First-principles data

* (0 1 0)-oriented PbSnS₂ surface (space group Amm2, no. 38), 4.1 Å film: HSE06@PBE ionization energy 5.47 eV
* (112̄0)-oriented wurtzite ZnTe surface (space group P6₃mc, no. 186), 8.6 Å film: GGA-PBEsol surface energy per unit area 0.29 J/m²; vs observed: ZnTe (F-43m): surface energy = 0.56 J/m² ((110) face, fracture energy, fracture experiments)
* Cu3Au-type MnPt₃: GGA-PBEsol density of electronic states g(E) within roughly 0.4 eV on either side of the Fermi level 0.831 states/eV per atom, spin polarisation in the vicinity of the Fermi level 31.32 %, maximum local spin moment 3.804 Bohr magnetons; vs observed: ordered moment = 3.6 μB (Cu3Au type, for Mn, 77 K, atomically ordered)
* MgYAg (space group P31m, no. 157), Ca(Y) center, 1 in 9: GGA-PBEsol ΔE_sub 0.15 eV
* Zr₃VC₂N₂ (space group C2/m, no. 12): revTPSS density of electronic states g(E) within roughly 0.4 eV on either side of the Fermi level 0.355 states/eV per atom
* ScInN2 (space group Amm2), neutral In vacancy (site 2 of 3), 24-atom cell: optB88-vdW (remark: doubtful: the moment doesn't fit the electron count, so bands are partly filled on this k-mesh) total magnetic moment per cell 0.853 Bohr magnetons, maximum local spin moment 0.082 Bohr magnetons
* (112̄0)-oriented ordered In₀.₅Ga₀.₅P₀.₅As₀.₅ surface (space group R3m, no. 160), 8.1 Å film: r2SCAN meta-GGA ionization energy 5.35 eV
* PtZn₂ (space group Fm3̄m, no. 225): r2SCAN meta-GGA density of electronic states g(E) within roughly 0.4 eV on either side of the Fermi level 0.299 states/eV per atom